At the HSE06-D3(BJ)//r2SCAN+rVV10 with a CCSD(T) cluster correction level, the reaction O-SiH2(NEt2)* + O3 → O-SiH2(NEtCHMe-OOOH)* (oxidant's insertion; following O-H* + SiH2(NEt2)2 → O-SiH2(NEt2)* + HNEt2; the grafted Si is bonded to one O of the surface) on α-cristobalite SiO2(101) with 4.9 single silanols per nm² (1.63 nm² cell) (remark: not checked against measurements; one determinant describes ozone poorly; other bonds change too) shows a ΔE‡ (from an intermediate) of 0.31 eV.